Calculated properties

[HSE06 on r2SCAN geometries] a-InZnO (In:Zn = 1:5), O atom (bonded to 1 In and 3 Zn; 3.89 Å from the defect) at an O vacancy (charge +2; the missing O was bonded to 2 In and 2 Zn; nearest metals Zn at 2.0 Å, In at 2.4 Å, Zn at 2.6 Å, In at 2.9 Å and Zn at 3.3 Å) (remark: such values missed their lab check; a learned potential made the glass): ¹⁷O NMR quadrupolar coupling parameter C_Q = 1.52 MHz
[HSE06 on r2SCAN geometries] a-InGaO (In:Ga = 1:5), O atom (bonded to 1 In and 2 Ga; to 1 In and 3 Ga without the defect; 2.86 Å from the defect) at interstitial H (charge +1; as a hydroxyl; nearest metals Ga at 2.3 Å, Ga at 2.5 Å, Ga at 2.7 Å, In at 2.9 Å and In at 3.1 Å) (remark: such values missed their lab check; a learned potential made the glass): ¹⁷O NMR quadrupolar coupling parameter C_Q = 5.22 MHz
[r²SCAN] amorphous In-Zn oxide (In:Zn = 5:1), O atom (bonded to 3 In and 1 Zn; to 2 In and 1 Zn without the defect; 3.45 Å from the defect) at an O vacancy (charge +2; the missing O was bonded to 4 In; nearest metals In at 2.4 Å, In at 2.4 Å, In at 2.6 Å, In at 2.7 Å and In at 3.6 Å) (remark: such values missed their lab check; a learned potential made the glass): ¹⁷O NMR quadrupolar coupling parameter C_Q = 5.15 MHz, electric-field-gradient (EFG) asymmetry η = 0.44
[r2SCAN with semicore states] a-InGaO (In:Ga = 1:2), O atom (bonded to 3 Ga at 1.86 to 2.07 Å), pristine, quenched model 4 (remark: such values missed their lab check; a learned potential made the glass; the sign means little, as η is near 1): ¹⁷O NMR quadrupolar coupling parameter C_Q = 5.48 MHz
[LAK on r2SCAN geometries] amorphous oxide with a metal composition of In:Ga:Zn = 2:1:2, O atom (bonded to 2 In and 1 Ga; 3.70 Å from the defect) at an O vacancy holding one H (charge +1; as H on metal; the missing O was bonded to 1 In, 1 Ga and 1 Zn; nearest metals Ga at 1.7 Å, In at 2.3 Å, Zn at 2.4 Å, In at 3.3 Å and Zn at 3.3 Å) (remark: such values missed their lab check; a learned potential made the glass): ¹⁷O NMR quadrupolar coupling parameter C_Q = 4.73 MHz
[HSE06 on r2SCAN geometries] amorphous Ga₂O₃ (a-Ga₂O₃), O atom (bonded to 3 Ga; 3.71 Å from the defect) at interstitial H (charge -1; as a hydroxyl; nearest metals Ga at 2.5 Å, Ga at 2.5 Å, Ga at 2.7 Å, Ga at 3.2 Å and Ga at 3.2 Å) (remark: such values missed their lab check; a learned potential made the glass; metals trap two of the electrons): ¹⁷O NMR quadrupolar coupling parameter C_Q = 5.94 MHz
[HSE06 on r2SCAN geometries] a-GaZnO (Ga:Zn = 1:2), O atom (bonded to 1 Ga and 2 Zn; 2.92 Å from the defect) at an O vacancy (charge +2; the missing O was bonded to 1 Ga and 2 Zn; nearest metals Zn at 1.7 Å, Ga at 2.6 Å, Zn at 3.1 Å, Zn at 3.2 Å and Ga at 3.3 Å) (remark: such values missed their lab check; a learned potential made the glass): ¹⁷O NMR quadrupolar coupling parameter C_Q = 3.38 MHz
[r²SCAN] a-GaZnO (Ga:Zn = 1:5), O atom (bonded to 4 Zn; 3.64 Å from the defect) at interstitial H (charge +1; as a hydroxyl; nearest metals Zn at 2.4 Å, Zn at 2.4 Å, Zn at 2.5 Å, Zn at 2.6 Å and Zn at 2.8 Å) (remark: such values missed their lab check; a learned potential made the glass; includes a lasting rearrangement of the glass): ¹⁷O NMR quadrupolar coupling parameter C_Q = 1.48 MHz, electric-field-gradient (EFG) asymmetry η = 0.69
[HSE06 on r2SCAN geometries] a-InZnO (In:Zn = 2:1), O atom (bonded to 2 In and 2 Zn; 3.50 Å from the defect) at an O vacancy (charge 0; the missing O was bonded to 3 In and 1 Zn; nearest metals In at 1.7 Å, In at 2.2 Å, Zn at 2.3 Å, In at 2.7 Å and Zn at 3.4 Å) (remark: such values missed their lab check; a learned potential made the glass; it may ionize in a larger cell): ¹⁷O NMR quadrupolar coupling parameter C_Q = -1.00 MHz
[LAK on r2SCAN geometries] amorphous oxide with a metal composition of In:Ga:Zn = 3:2:1, O atom (bonded to 3 In and 1 Zn; 2.92 Å from the defect) at interstitial H (charge +1; as a hydroxyl; nearest metals In at 2.4 Å, In at 2.6 Å, Ga at 3.0 Å, In at 3.1 Å and In at 3.3 Å) (remark: such values missed their lab check; a learned potential made the glass): ¹⁷O NMR quadrupolar coupling parameter C_Q = 1.60 MHz
[LAK on r2SCAN geometries] a-GaZnO (Ga:Zn = 2:1), O atom (bonded to 3 Ga; 2.61 Å from the defect) at interstitial H (charge -1; as a hydroxyl; nearest metals Ga at 2.4 Å, Zn at 2.7 Å, Ga at 2.7 Å, Ga at 3.0 Å and Zn at 3.1 Å) (remark: such values missed their lab check; a learned potential made the glass; metals trap two of the electrons): ¹⁷O NMR quadrupolar coupling parameter C_Q = 5.13 MHz
[HSE06 on r2SCAN geometries] amorphous In-Ga oxide (In:Ga = 2:1), O atom (bonded to 2 In and 1 Ga; to 3 In and 1 Ga without the defect; 2.83 Å from the defect) at an O vacancy holding one H (charge +1; as H on metal; the missing O was bonded to 1 In and 2 Ga; nearest metals In at 1.6 Å, Ga at 1.9 Å, Ga at 3.2 Å, In at 3.2 Å and Ga at 3.3 Å) (remark: such values missed their lab check; a learned potential made the glass; includes a lasting rearrangement of the glass): ¹⁷O NMR quadrupolar coupling parameter C_Q = 5.16 MHz
[r2SCAN with semicore states] amorphous Ga-Zn oxide (Ga:Zn = 5:1), O atom (bonded to 2 Ga and 2 Zn at 1.82 to 2.29 Å), defect-free, quenched sample 3 (remark: such values missed their lab check; a learned potential made the glass; the sign means little, as η is near 1): ¹⁷O NMR quadrupolar coupling parameter C_Q = -3.38 MHz
[r²SCAN] amorphous oxide with a metal composition of In:Ga:Zn = 1:4:1, O atom (bonded to 1 In, 1 Ga and 1 Zn; 3.42 Å from the defect) at an O vacancy (charge +2; the missing O was bonded to 1 In, 1 Ga and 1 Zn; nearest metals Ga at 2.0 Å, Zn at 2.3 Å, In at 2.8 Å, Ga at 3.1 Å and Zn at 3.1 Å) (remark: such values missed their lab check; a learned potential made the glass; includes a lasting rearrangement of the glass): ¹⁷O NMR quadrupolar coupling parameter C_Q = 5.86 MHz, electric-field-gradient (EFG) asymmetry η = 0.75
[LAK on r2SCAN geometries] amorphous oxide with a metal composition of In:Ga:Zn = 1:1:4, O atom (bonded to 4 Zn; 3.94 Å from the defect) at interstitial H (charge -1; as a hydroxyl; nearest metals Zn at 2.3 Å, Zn at 2.7 Å, Zn at 2.7 Å, Ga at 2.8 Å and In at 2.8 Å) (remark: such values missed their lab check; a learned potential made the glass; metals trap two of the electrons, and in HSE06 such forms are almost never as stable as charge +1; includes a lasting rearrangement of the glass): ¹⁷O NMR quadrupolar coupling parameter C_Q = -1.04 MHz
[HSE06 on r2SCAN geometries] a-GaZnO (Ga:Zn = 1:1), O atom (bonded to 1 Ga and 3 Zn; to 4 Zn without the defect; 3.56 Å from the defect) at an O vacancy (charge +2; the missing O was bonded to 1 Ga and 2 Zn; nearest metals Zn at 1.9 Å, Ga at 2.4 Å, Zn at 2.4 Å, Ga at 2.7 Å and Zn at 2.8 Å) (remark: such values missed their lab check; a learned potential made the glass): ¹⁷O NMR quadrupolar coupling parameter C_Q = 3.40 MHz
[LAK on r2SCAN geometries] amorphous oxide with a metal composition of In:Ga:Zn = 2:3:1, O atom (bonded to 1 In and 2 Ga; 4.00 Å from the defect) at interstitial H (charge +1; as a hydroxyl; nearest metals Ga at 2.4 Å, Ga at 2.5 Å, Ga at 3.2 Å, Ga at 3.2 Å and In at 3.5 Å) (remark: such values missed their lab check; a learned potential made the glass; includes a lasting rearrangement of the glass): ¹⁷O NMR quadrupolar coupling parameter C_Q = 3.25 MHz
[r2SCAN with semicore states] amorphous In-Ga-Zn oxide (In:Ga:Zn = 3:1:1), O atom (bonded to 1 In and 2 Zn at 1.84 to 2.09 Å), defect-free, quenched sample 5 (remark: such values missed their lab check; a learned potential made the glass): ¹⁷O NMR quadrupolar coupling parameter C_Q = 4.21 MHz
[HSE06 on r2SCAN geometries] amorphous In-Ga-Zn oxide (In:Ga:Zn = 1:3:6), O atom (bonded to 1 In, 1 Ga and 2 Zn; to 1 Ga and 2 Zn without the defect; 3.28 Å from the defect) at an O vacancy with one H 2.5 Å away (charge -1; as H on metal; the missing O was bonded to 1 Ga and 2 Zn; the metals nearest to the vacant site are Zn at 1.3 Å, Ga at 1.7 Å, Ga at 2.8 Å, Zn at 2.9 Å and Zn at 3.4 Å) (remark: such values missed their lab check; a learned potential made the glass; metals trap two of the electrons, and in HSE06 such forms are almost never as stable as charge +1): ¹⁷O NMR quadrupolar coupling parameter C_Q = 2.01 MHz
[LAK on r2SCAN geometries] amorphous oxide with a metal composition of In:Ga:Zn = 1:1:2, O atom (bonded to 1 In, 1 Ga and 1 Zn; 3.71 Å from the defect) at an O vacancy holding one H (charge +1; as H on metal; the missing O was bonded to 2 Ga and 1 Zn; nearest metals Ga at 1.8 Å, Zn at 2.2 Å, Ga at 2.9 Å, Zn at 3.1 Å and Zn at 3.2 Å) (remark: such values missed their lab check; a learned potential made the glass; includes a lasting rearrangement of the glass): ¹⁷O NMR quadrupolar coupling parameter C_Q = 3.58 MHz
[LAK on r2SCAN geometries] a-InZnO (In:Zn = 1:2), O atom (bonded to 2 In and 2 Zn; 2.69 Å from the defect) at an O vacancy (charge +2; the missing O was bonded to 1 In and 3 Zn; nearest metals Zn at 2.3 Å, In at 2.4 Å, Zn at 2.8 Å, Zn at 2.9 Å and Zn at 3.0 Å) (remark: such values missed their lab check; a learned potential made the glass): ¹⁷O NMR quadrupolar coupling parameter C_Q = -2.53 MHz
[LAK on r2SCAN geometries] amorphous oxide with a metal composition of In:Ga:Zn = 2:1:1, O atom (bonded to 1 In and 2 Ga at 1.82 to 2.11 Å), pristine, quenched model 8 (remark: such values missed their lab check; a learned potential made the glass): ¹⁷O NMR quadrupolar coupling parameter C_Q = 5.75 MHz
[HSE06 on r2SCAN geometries] amorphous oxide with a metal composition of In:Ga:Zn = 10:1:1, O atom (bonded to 4 In; 2.99 Å from the defect) at an O vacancy holding one H (charge -1; as H on metal; the missing O was bonded to 2 In and 1 Ga; nearest metals In at 1.6 Å, In at 2.1 Å, Ga at 2.4 Å, Zn at 3.6 Å and In at 3.9 Å) (remark: such values missed their lab check; a learned potential made the glass; it may ionize in a larger cell; metals trap two of the electrons, and in HSE06 such forms are almost never as stable as charge +1): ¹⁷O NMR quadrupolar coupling parameter C_Q = -3.36 MHz
[r²SCAN] amorphous oxide with a metal composition of In:Ga:Zn = 5:1:6, O atom (bonded to 2 In and 1 Zn; 1.50 Å from the defect) at interstitial H (charge +1; as a hydroxyl; nearest metals In at 2.4 Å, Zn at 2.5 Å, In at 2.6 Å, In at 2.7 Å and In at 3.0 Å) (remark: such values missed their lab check; a learned potential made the glass): ¹⁷O NMR quadrupolar coupling parameter C_Q = 2.36 MHz, electric-field-gradient (EFG) asymmetry η = 0.21
[r²SCAN] amorphous In-Ga-Zn oxide (In:Ga:Zn = 1:2:1), O atom (bonded to 1 In, 2 Ga and 1 Zn; 3.87 Å from the defect) at an O vacancy with one H 2.4 Å away (charge -1; as H on metal; the missing O was bonded to 3 Ga; the metals nearest to the vacant site are Ga at 1.4 Å, Zn at 2.0 Å, Ga at 2.3 Å, Zn at 3.0 Å and Ga at 3.2 Å) (remark: such values missed their lab check; a learned potential made the glass; metals trap two of the electrons, and in HSE06 such forms are almost never as stable as charge +1): ¹⁷O NMR quadrupolar coupling parameter C_Q = 2.61 MHz, electric-field-gradient (EFG) asymmetry η = 0.87
[r²SCAN] amorphous oxide with a metal composition of In:Ga:Zn = 3:1:2, O atom (bonded to 1 Ga and 3 Zn; 3.49 Å from the defect) at interstitial H (charge -1; as a hydroxyl; nearest metals Ga at 2.3 Å, Zn at 2.5 Å, In at 2.6 Å, In at 2.8 Å and Zn at 2.8 Å) (remark: such values missed their lab check; a learned potential made the glass; it may ionize in a larger cell; metals trap two of the electrons, and in HSE06 such forms are almost never as stable as charge +1): ¹⁷O NMR quadrupolar coupling parameter C_Q = -3.11 MHz, electric-field-gradient (EFG) asymmetry η = 0.45
[LAK on r2SCAN geometries] InGaZnO₄ (amorphous, quench rate = 3 K/ps), O atom (bonded to 1 In, 1 Ga and 2 Zn; 3.28 Å from the defect) at an O vacancy (charge 0; the missing O was bonded to 2 In and 1 Ga; nearest metals In at 1.4 Å, In at 2.3 Å, Ga at 2.4 Å, In at 3.1 Å and Zn at 3.2 Å) (remark: such values missed their lab check; a learned potential made the glass): ¹⁷O NMR quadrupolar coupling parameter C_Q = -1.98 MHz
[r2SCAN with semicore states] a-InGaO (In:Ga = 3:1), O atom (bonded to 4 In at 2.10 to 2.35 Å), pristine, quenched model 7 (remark: such values missed their lab check; a learned potential made the glass): ¹⁷O NMR quadrupolar coupling parameter C_Q = 2.77 MHz